First-principles data

Crystal  Symmetry  Method  Result  experiment
chalcopyrite BeCN2  I-42d  r²SCAN  crystal density 3.34 g/cc; formation energy with respect to competing phases 69 meV atom⁻¹; cohesive energy of the solid 5.71 eV/atom  -
tetragonal Zr2CuIn5  No. 139  PBE  crystal density 8.03 g/cc; formation energy with respect to competing phases 31 meV atom⁻¹; cohesive energy of the solid 3.63 eV/atom; DOS(EF) 0.31 per eV per atom  -
rhombohedral SmMnO3  No. 148  r²SCAN+U  crystal density 7.28 g/cc; formation energy with respect to competing phases 43 meV atom⁻¹  -
CaBiO2I  Cmmm  r²SCAN+rVV10  crystal density 6.39 g/cc; formation energy with respect to competing phases -69 meV atom⁻¹; cohesive energy of the solid 4.42 eV/atom  -
tetragonal NdBiOSe2  No. 129  optB86b-vdW  crystal density 7.15 g/cc; formation energy with respect to competing phases 29 meV atom⁻¹  -
KB2PO6  P21  r²SCAN  crystal density 2.92 g/cc; cohesive energy of the solid 5.84 eV/atom  -
cubic Mn2FeSe4  No. 227  r²SCAN  crystal density 5.38 g/cc; formation energy with respect to competing phases -30 meV atom⁻¹; cohesive energy of the solid 3.74 eV/atom; DOS(EF) 0.35 per eV per atom  -
orthorhombic CaYRh  No. 62  r²SCAN  crystal density 5.08 g/cc; formation energy with respect to competing phases 51 meV atom⁻¹; cohesive energy of the solid 4.41 eV/atom; DOS(EF) 0.25 per eV per atom  -
Ti2Si3O10  Fdd2  r²SCAN  crystal density 3.10 g/cc; formation energy with respect to competing phases 113 meV atom⁻¹; cohesive energy of the solid 6.48 eV/atom  -
Li2HgO2  R-3m  r²SCAN  crystal density 6.61 g/cc; cohesive energy of the solid 3.29 eV/atom  -
tetragonal K4BiBr  No. 141  r²SCAN+rVV10  crystal density 2.73 g/cc; formation energy with respect to competing phases 76 meV atom⁻¹; cohesive energy of the solid 2.21 eV/atom  -
KRuO3  R-3c  r²SCAN  crystal density 4.30 g/cc; formation energy with respect to competing phases 13 meV atom⁻¹; cohesive energy of the solid 4.53 eV/atom  -
orthorhombic RbOCN  No. 46  r²SCAN  crystal density 2.91 g/cc; cohesive energy of the solid 5.08 eV/atom  -
tetragonal CaCo2B2  No. 139  r²SCAN  crystal density 4.82 g/cc; formation energy with respect to competing phases -15 meV atom⁻¹; cohesive energy of the solid 5.13 eV/atom; DOS(EF) 0.16 per eV per atom  -
monoclinic NaRuB2O6  No. 4  r²SCAN  crystal density 3.48 g/cc; cohesive energy of the solid 5.65 eV/atom  -
double perovskite Sr2ScIrO6  -  r²SCAN  crystal density 6.64 g/cc; formation energy with respect to competing phases -55 meV atom⁻¹; cohesive energy of the solid 5.81 eV/atom; DOS(EF) 0.29 per eV per atom  -
hexagonal Hf5Ga3  No. 193  PBE  crystal density 11.56 g/cc; formation energy with respect to competing phases -12 meV atom⁻¹; cohesive energy of the solid 5.43 eV/atom; DOS(EF) 0.95 per eV per atom  -
monoclinic CsPbBiBr6  No. 7  r²SCAN+rVV10  crystal density 5.36 g/cc; cohesive energy of the solid 2.89 eV/atom  -
PbF4  I4/mmm  PBE  crystal density 5.49 g/cc; formation energy with respect to competing phases -138 meV atom⁻¹; cohesive energy of the solid 3.35 eV/atom  density 6.7 g/cm³, cohesive energy 3.02 eV per atom (heats of formation)
hexagonal Eu2OsH6  No. 186  r²SCAN  crystal density 8.16 g/cc; formation energy with respect to competing phases 42 meV atom⁻¹; cohesive energy of the solid 3.57 eV/atom  -
orthorhombic Cs2PdO2  No. 71  PBE  crystal density 6.38 g/cc; formation energy with respect to competing phases 79 meV atom⁻¹; cohesive energy of the solid 3.15 eV/atom  -
hexagonal LiCrSe2  No. 186  r²SCAN  crystal density 4.87 g/cc; formation energy with respect to competing phases 8 meV atom⁻¹; cohesive energy of the solid 3.64 eV/atom  -
Li6Zn5O8  P1  r²SCAN  crystal density 4.23 g/cc; cohesive energy of the solid 3.84 eV/atom  -
Ar2K3F3  Immm  r²SCAN+rVV10  crystal density 2.26 g/cc; cohesive energy of the solid 2.88 eV/atom  -